Simulation summary

Q: What does PBEsol give for a (0001)-oriented Ti3In2 surface in R-3m (14.6 Å film)?
A: The average nearest-neighbor distance is 2.793 Å, the slab thickness d between the centres of the outermost atoms is 13.07 Å and the closest atom–atom distance is 2.713 Å.

Task: estimate the PBEsol result for a (010) film of MgCdZn3Te5 (about 9 Å thick (on the ordered crystal's own axes), with S for the outermost Te).
Answer: average nearest-neighbor distance 2.447 Å, thickness d from the bottommost to the topmost atom 6.680 Å and distance from a substituted site to the nearest host atom in the film 2.285 Å

Q: What does r²SCAN give for a (001)-oriented Ti2NbSn surface in Cmcm (9.4 Å film)?
A: The average nearest-neighbor distance is 2.755 Å, the slab thickness d between the centres of the outermost atoms is 7.646 Å and the closest atom–atom distance is 2.705 Å.

Q: What does HSE06 give for a (100)-oriented Li2MgTiO4 surface in I-4m2 (6.0 Å film)?
A: The average nearest-neighbor distance is 1.948 Å, the slab thickness d between the centres of the outermost atoms is 4.599 Å and the closest atom–atom distance is 1.818 Å.

Q: What does r²SCAN give for a (010)-oriented cementite-type Cr3C surface (16.5 Å film)?
A: The average nearest-neighbor distance is 2.008 Å, the slab thickness d between the centres of the outermost atoms is 15.24 Å and the closest atom–atom distance is 1.936 Å.

Q: What does PBEsol give for a slab cut parallel to the (100) plane of Fe10Si (about 10 Å thick, with Co for the outermost Fe)?
A: The average nearest-neighbor distance is 2.367 Å, the thickness d from the bottommost to the topmost atom is 9.275 Å and the distance from a substituted site to the nearest host atom in the film is 2.277 Å.

Q: What does PBEsol give for a (100)-oriented TbAgTe2 surface in P-42_1m (13.9 Å film) (remark: not the ground state)?
A: The average nearest-neighbor distance is 2.824 Å, the slab thickness d between the centres of the outermost atoms is 13.94 Å and the closest atom–atom distance is 2.680 Å.

Q: What does rVV10 give for a sheet of VSn3S3Se5 in Pm (1 layer)?
A: The average nearest-neighbor distance is 2.583 Å, the thickness d from the bottommost to the topmost atom is 3.544 Å, the lattice parameter a is 3.765 Å and the cell length b is 13.13 Å.

Task: estimate the r²SCAN result for a (010)-oriented PbSn5Se6 surface in C2/m (12.7 Å film).
Answer: average nearest-neighbor distance 2.781 Å, slab thickness d between the centres of the outermost atoms 11.10 Å and closest atom–atom distance 2.737 Å

Q: What does r²SCAN give for the (001) surface of UWC2 in Pnma (16.5 Å film)?
A: The average nearest-neighbor distance is 2.158 Å, the slab thickness d between the centres of the outermost atoms is 15.83 Å and the closest atom–atom distance is 1.985 Å.

Task: estimate the r²SCAN result for a (110)-oriented ZrRuIn surface in Cmcm (8.1 Å film).
Answer: average nearest-neighbor distance 2.615 Å, slab thickness d between the centres of the outermost atoms 6.850 Å and closest atom–atom distance 2.502 Å

Task: estimate the r²SCAN result for a (10-10)-oriented Ta4W2Mo3 surface in P-3m1 (3.9 Å film).
Answer: average nearest-neighbor distance 2.512 Å, slab thickness d between the centres of the outermost atoms 2.376 Å and closest atom–atom distance 2.278 Å

Q: What does r²SCAN give for the (010) surface of HfRuSi in Pnma (6.1 Å film)?
A: The average nearest-neighbor distance is 2.474 Å, the slab thickness d between the centres of the outermost atoms is 4.293 Å and the closest atom–atom distance is 2.355 Å.

Q: What does r²SCAN give for a (110)-oriented Sc2IrAg surface in Fm-3m (6.9 Å film)?
A: The average nearest-neighbor distance is 2.775 Å, the slab thickness d between the centres of the outermost atoms is 4.687 Å and the closest atom–atom distance is 2.649 Å.

Task: estimate the r²SCAN result for a (100)-oriented Ru3Rh surface in Imm2 (4.0 Å film).
Answer: average nearest-neighbor distance 2.458 Å, slab thickness d between the centres of the outermost atoms 2.818 Å and closest atom–atom distance 2.380 Å

Task: estimate the r²SCAN result for a (0001)-oriented Ti2Pt3Zn2 surface in R-3m (19.9 Å film).
Answer: average nearest-neighbor distance 2.564 Å, slab thickness d between the centres of the outermost atoms 18.41 Å and closest atom–atom distance 2.529 Å

Q: What does HSE06 give for a (100)-oriented SrTeF6 surface in C2/m (8.9 Å film)?
A: The average nearest-neighbor distance is 2.050 Å, the slab thickness d between the centres of the outermost atoms is 8.134 Å and the closest atom–atom distance is 1.860 Å.

Q: What does HSE06 give for a (110)-oriented RbAg3Se2 surface in C2/m (8.3 Å film)?
A: The average nearest-neighbor distance is 2.660 Å, the slab thickness d between the centres of the outermost atoms is 7.792 Å and the closest atom–atom distance is 2.476 Å.

Task: estimate the HSE06 result for the (100) surface of Ba2MgB2S6 in C2/m (14.9 Å film).
Answer: average nearest-neighbor distance 2.131 Å, slab thickness d between the centres of the outermost atoms 14.82 Å and closest atom–atom distance 1.768 Å

Q: What does HSE06 give for a (100)-oriented ScSeS surface in P-1 (14.9 Å film)?
A: The average nearest-neighbor distance is 2.448 Å, the slab thickness d between the centres of the outermost atoms is 13.79 Å and the closest atom–atom distance is 2.378 Å.

Q: What does r²SCAN give for a (101)-oriented Tl2WBr6 surface in I4/m (17.6 Å film)?
A: The average nearest-neighbor distance is 2.711 Å, the slab thickness d between the centres of the outermost atoms is 15.13 Å and the closest atom–atom distance is 2.501 Å.

Task: estimate the PBEsol result for the (001) surface of Fe3Si4 in C2/m (13.3 Å film).
Answer: average nearest-neighbor distance 2.278 Å, slab thickness d between the centres of the outermost atoms 11.82 Å and closest atom–atom distance 2.215 Å

Q: What does PBEsol give for a slab cut parallel to the (10-10) plane of TaCrAlC (about 8 Å thick (on the ordered crystal's own axes), with Ti for the outermost Al) (remark: doubtful)?
A: The average nearest-neighbor distance is 2.135 Å, the thickness d from the bottommost to the topmost atom is 6.693 Å and the distance from a substituted site to the nearest host atom in the film is 2.279 Å.

Task: estimate the PBEsol result for a (101)-oriented Fe8N surface in I4/mmm (8.3 Å film).
Answer: average nearest-neighbor distance 1.992 Å, slab thickness d between the centres of the outermost atoms 6.715 Å and closest atom–atom distance 1.801 Å